Ge(111), with one H on each top Ge atom, etch step (*Ge)GeCl3 + HF(g) + H2O(g) → *GeH + GeCl3F(g) + H2O(g) (HF breaking the last Ge-Ge back bond, with H2O as the proton's relay), 1.25 nm² cell / r2SCAN+rVV10 (remark: its k-points omit Γ, so the gap may be too wide) / highest occupied level of the slab (before the step, relative to vacuum) -5.34 eV / lowest unoccupied level of the slab (before the step, relative to vacuum) -3.85 eV / highest occupied level of the slab (after the step, with any gaseous product gone, relative to vacuum) -4.69 eV
rhenium (Re) [P6_3/mmc, hexagonal], substrate-free layer, 4.02 nm thick, parallel to the (0001) plane, 18 atomic layers, 300 K, current along [11-20] / RPBE on rescaled r2SCAN geometries (remark: not checked against measurements; a lower magnetic state may have been missed) / ballistic conductance per width (Fermi level shifted by -0.2 eV) 64.1 G₀/nm / ballistic conductance per width (Fermi level shifted by -0.1 eV) 57.4 G₀/nm / ballistic conductance per width (Fermi level shifted by +0.1 eV) 49.4 G₀/nm / ballistic conductance per width (Fermi level shifted by +0.2 eV) 50.3 G₀/nm
fluorinated (001)-oriented m-HfO2 slab with 7.6 bridge-bonded F atoms per nm², O atom (bonded to H and C; donating an H bond to O) of intact adsorbed acetylacetone (enol), coverage 0.95 per nm² / HSE06 ΔSCF on r2SCAN+rVV10 geometries (remark: its lab check passed, but had no case like this; one of several forms of this termination; the surface is metastable, as it has a lower form) / core-level O 1s binding energy (from the vacuum level of the adsorbate-free surface, calibrated to one measured line) 539.64 eV / core-level O 1s binding-energy shift (relative to the substrate's own line) 3.16 eV
Al7 In1 N8 [Cm, monoclinic], point defect Ba_In, an ordered alloy / DFT-HSE06 (remark: not checked against measurements) / emission width at 300 K (electron capture at charge 0) 0.58 eV
rutile TiO2 [P42/mnm], Ni on Ti's site, net spin 1 μB at charge +1 and 0 μB at charge 0 / DD-r2SCAN (remark: one charge is never the lowest (negative U); the spin is unsure; the same atoms are lower as another defect; depends on the cell's size; such values missed their lab check) / vertical emission energy if radiative (electron capture at charge +1) 1.96 eV
alpha-alumina, Hf_Al–Si_Al center, in its lowest form at each charge / DFT-r2SCAN (remark: not checked against measurements) / transition level above valence band (0/-2) 6.62 eV / pressure coefficient of the transition level's height above the valence band (0/-2) 30 meV/GPa / pressure coefficient of the transition level's depth below the conduction band (0/-2) 19 meV/GPa
subsurface interstitial Cl under the Mo/Si-terminated tetragonal MoSi2(110) surface, 1.9 Cl atoms/nm², most stable site 2.15 to 4.3 Å deep / r2SCAN+rVV10 on rescaled rev-vdW-DF2 geometries (remark: the same calculation in rev-vdW-DF2 missed its lab check on pure metals; metastable, as a structure with a displaced host atom lies over 1 eV lower) / absorption energy (Cl taken from gaseous HCl minus ½ H2, negative if exothermic) 8.68 eV / energy relative to Cl on the surface 10.11 eV
Al3 Os2 [I4/mmm, tetragonal], free-standing [110] nanowire (d = 1.18 nm), 35 atoms per repeat, as Al21Os14 / DFT-r2SCAN (remark: this method missed its lab check on elements' work functions; partly reconstructed from the ideal cut; magnetic here, unlike the bulk, perhaps spuriously) / work function 4.32 eV
clean (110) surface of GaAs, surface As atom (bonded to 3 Ga, and to Ta of the adsorbate; 0.1 Å below the adsorbate-free surface's top heavy atom) beside intact adsorbed Ta(NMe2)5, coverage 0.74 per nm² / r2SCAN on r2SCAN+rVV10 geometries / Bader charge of As (ground state) -0.81 e / Bader charge of As (with the core hole, counting its charge) -0.81 e
reaction Ru(C6H6)(chd)* → Ru(cyclo[CH2CHCHCHCHCH])(C6H6)* + H* on Al-terminated RuAl(100) precovered with 1.9 CH3CH(CH2)CH3 per nm², 1.61 nm² cell, chd: 1,3-cyclohexadiene / rev-vdW-DF2 (remark: this method missed its lab check on clean surfaces' barriers) / activation barrier from the adsorbed reactant 1.09 eV / energy of the transition state relative to the gas-phase reactant 0.31 eV
free-standing (111) slab of polar orthorhombic (Pca21) ZrO2 with 5 cation layers, polar axis c, with 1 × (3 O replaced by 2 N) on each face per 46 Å² cell / LDA on r2SCAN+rVV10 geometries (remark: not checked against measurements) / vacuum level at the polarization's positive face minus that at its negative face -0.96 eV
gas-phase reaction between HfF4 and GeH3 yielding HfF3 and GeH3F by abstraction / PBE0-D3(BJ)//ωB97X-D3(BJ) (remark: the same calculation in ωB97M-V missed its lab check on activation energies; the saddle lies below the separated products; strong spin-orbit coupling is left out) / activation enthalpy at 298 K (from separated reactants, doublet path) 84.7 kJ/mol
Nb2O5 (amorphous), reaction Nb-O + NH3 → Nb-NH2 + H-O of one molecule with one Nb-O bond, at one 2.05 Å bond picked as typical, with the attacked Nb bonded to 7 O, and the leaving O to 2 Nb at an angle of 110° to the bond / r2SCAN on r2SCAN+rVV10 geometries (remark: barely checked against measurements; a learned potential made the glass; other bonds change too; probably about 0.2 eV too low, to judge by coupled cluster on molecules; the search is unsure in glasses with a metal; the attacked bond doesn't fully break) / transition-state energy (relative to the free gas and the empty glass) 1.71 eV
AlI3 on Al/Sc-terminated Al3Sc(111) in the presence of preadsorbed bromine (7.7 × 10¹⁴ atoms/cm²), 1.16 nm² cell / r2SCAN+rVV10//rev-vdW-DF2 (remark: the same calculation in rev-vdW-DF2 missed its lab check on clean surfaces; it binds differently on the clean surface) / change in adsorption energy from the clean surface (positive if weaker) 1.79 eV
bare wurtzite ZnO(10-10), ordered monolayer of the thiol C11H22S (R-SH → RS* + H*, R = undec-10-enyl, H* on a surface anion), 3.98 molecules per nm², 2 per cell / BEEF-vdW on rev-vdW-DF2 geometries (remark: not checked against measurements) / reaction energy per molecule (from the uncoated surface and the gas, negative if favourable) -2.25 eV
rhombohedral antimony telluride, point defect Er_Sb, with chemical potentials relative to the elements of 0 eV for Er and 0 eV for Sb / r2SCAN+rVV10 with HSE06 band edges (remark: an unsure finite-size correction; the guest's 4f shell is frozen; not checked against measurements) / formation energy with Fermi level at valence band top (charge 0) -3.49 eV / formation energy with Fermi level in mid gap -3.49 eV
wurtzite AlN with 25% Ca and 25% Sn on the cation sublattice, stress-free, one quasi-random Al24Ca12Sn12N48 cell / DFT-HSE06 (remark: the same calculation in r2SCAN+rVV10 missed its lab check) / optical permittivity perpendicular to c 4.96 / optical permittivity along c 5.11
diamond (carbon), B_C–Ge_C center, charge 0, spin 1/2, about C3v symmetry, nucleus: C with 4 C at 1.53 to 1.55 Å, 2.29 Å from the atom with the most spin, mean of 3 alike / r2SCAN on HSE06 geometries (remark: in a test radical the isotropic part was over 25% off the all-electron value) / isotropic ¹³C hyperfine coupling a 27.3 MHz / axial ¹³C hyperfine coupling b (A∥ = a + 2b) 5.91 MHz
zircon-type ZrSiO4, point defect V_O, net spin 0 μB at charge +2 and 1 μB at charge +1 / DD-r2SCAN (remark: one charge is never the lowest (negative U); such values missed their lab check) / vertical emission energy if radiative (electron capture at charge +2) 1.60 eV / vertical photoionization energy (electron release from charge +1) 6.12 eV / vertical emission energy if radiative (hole capture at charge +1) 1.56 eV / vertical photoionization energy (hole release from charge +2) 6.08 eV
aqueous-phase scission of the molybdenum–oxygen bond in MoO2(OH)-OMoO2OH (a molecular model for MoO3) by the OH⁻ ion, 2 further explicit waters, etchant at 1 mol/L, hydrolysis / r2SCAN-D4/SMD//B3LYP-D4 (remark: this method missed its lab check; the metal has fewer neighbors than in many solids, so may react far more easily than its film; the metal may hold too few waters; ωB97M-V's barriers on metals are below measured ones; forms with a further bridge, which can be much lower, were left out) / Gibbs energy barrier at 25 °C (largest rise from the reactants or any minimum reached first) 34.7 kJ/mol / log10 of the Eyring rate per bond in s⁻¹ (25 °C, 1 mol/L of etchant) 6.7
the gas-phase reaction Si(OCH3)3(CH2CH2CH3) + cyclo[NHSiH2NHSiH2] → Si(OCH3)2(CH2CH2CH3)(NHSiH2NHSiH2OCH3), second reactant: a molecular model of a silazane ring of two Si; surface modeled: silicon nitride / ωB97X-D3(BJ) (remark: a structure keeps a stray imaginary mode) / transition-state entropy at 298 K and 1 bar (relative to the separated reactants, singlet path, step 2 of 2) -238.1 J/(mol K) / zero-point contribution to the transition-state enthalpy (relative to the separated reactants, singlet path, step 2 of 2) 15.3 kJ/mol
gas-phase dissociation CoCp(CO)(py)⁻ → Co(CO)(py) + Cp⁻, py: pyridine / ωB97M-V//ωB97X-D3(BJ) (remark: not checked against measurements; spin-contaminated) / dissociation energy at 0 K 1.68 eV
a-Si2N2O (1.7 NH2 nm⁻², 3.4 OH nm⁻², 3.4 NH nm⁻²), etch step (*N)(*O)2Si(NH2) + HF(g) → (*O)2SiF(NH2) + *NH (HF breaking the Si-N back bond), at the Si that starts bonded to O at 1.63, O at 1.64, N at 1.71 and N at 1.72 Å, whose 1.72 Å bond breaks, 1.18 nm² cell / RPBE//r2SCAN+rVV10 (remark: r2SCAN+rVV10 missed its lab check on barriers; a lower path may exist; its edge-sharing tetrahedra may be unusually reactive; one patch of a glass that a learned potential made; one site of one small amorphous model; the surface is metastable, as it has a lower form) / activation barrier (from the adsorbed state) 1.43 eV / transition-state energy (relative to the separated reactants) 0.82 eV / reverse barrier 0.94 eV
monoclinic gallium oxide, point defect O_i, net spin 1 μB at charge +1 and 0 μB at charge 0 / HISS + one-dimensional multiphonon theory with HSE06 coupling (remark: other routes probably dominate; depends on where the coupling is taken; such values missed their lab check badly, and real capture can be far faster) / direct multiphonon capture cross-section at 300 K (electron capture at charge +1) 1e-17 cm²
the second transition state in the aqueous cleavage of the Si-O bond of SiF3-OZr(OH)3 (a cluster model of a silicate of Zr) by F⁻, 3 further explicit waters, etchant at 1 mol/L, associative path; at this point: 2 H transfers / ωB97M-V/SMD//B3LYP-D4 / Si-O Wiberg bond order (bond to the leaving group) 0.73 / intrinsic atomic orbital charge on the central Si 2.03 e / intrinsic atomic orbital charge on the leaving O -0.95 e
Nb_5 on the Ru(0001) surface with θ_H = 1 ML in fcc hollows, lowest flat-lying form / r2SCAN+rVV10 / shortest Nb-Nb distance within the cluster 2.58 Å / shortest distance to a surface H atom 1.93 Å / net Bader charge on the cluster 2.98 e / net Hirshfeld spin moment on the cluster 1.1 μB / adhesion energy against the free cluster frozen in this shape (positive if bound) 13.93 eV
silicon (Si) [Fd-3m, cubic], Ir_Si at the extrinsic Frank partial, Burgers vector 1/3⟨111⟩, line along ⟨110⟩, fault plane (111), core structure: 5/7 ring, with every atom fourfold, one defect per 15.4 Å of line / dielectric-dependent r2SCAN hybrid on r2SCAN geometries (remark: the same calculation in r2SCAN missed its lab check) / binding energy to the dislocation (positive if they attract, Fermi level at mid-gap, charge -1 at the core and +1 in the bulk) 1.14 eV
amorphous SiO2 with a surface OH density of 4.1 nm⁻², band of the antisymmetric C-H stretch of CH3 bonded to N (the 2nd highest in wavenumber of 3 such; 2 modes per cell) at the reacting site before the step O-H* + (O)2Hf(NEtMe)2* → (O)3Hf(NEtMe)* + HNEtMe (earlier: Hf(NEtMe)4 binds at O-H and loses NEtMe as HNEtMe, then the grafted group loses NEtMe as HNEtMe to another O-H), 1.5 nm² cell / rev-vdW-DF2 (remark: one small patch, and a learned potential made the glass) / mean length of the stretching bonds 1.106 Å
amorphous Ga-Zn oxide (Ga:Zn = 1:2), O atom (bonded to 1 Ga and 3 Zn; 2.83 Å from the defect) at interstitial H (charge -1; as H on metal; nearest metals Zn at 1.7 Å, Ga at 1.8 Å, Ga at 2.7 Å, Zn at 2.8 Å and Zn at 3.0 Å) / DFT-r2SCAN (remark: such values missed their lab check; a learned potential made the glass; usually not the lowest form at this charge; includes a lasting rearrangement of the glass) / quadrupole coupling C_Q of ¹⁷O 1.76 MHz / field-gradient asymmetry η 0.69
LiF(100), ligand transfer F* + NbCl5 → Cl* + NbFCl4, which hands Cl to a top Li atom (originally bonded to 5 F), 1.18 nm² cell / r2SCAN+rVV10 / length of the new Cl-Li bond in the product 2.37 Å
Si dangling bond backed by two O and one Si near the SiO2/Si(110) interface, 1.4 Å into the amorphous SiO2 from interface 1, total charge 0, reaction: Si-F + H2O → Si-OH + HF / DFT-HSE06 (remark: one path at one site in one model; a route with other bond changes is lower; the products have a lower arrangement; not checked against measurements) / reverse barrier 0.75 eV
atomic Cu adsorbed on Al-terminated θ-CuAl2(001) precovered with 19.2 H per nm², 1.46 nm² cell / optB88-vdW//rev-vdW-DF2 (remark: the same calculation in rev-vdW-DF2 missed its lab check on clean surfaces; the surface itself rearranges) / change in adsorption energy from the clean surface (positive if weaker) -0.45 eV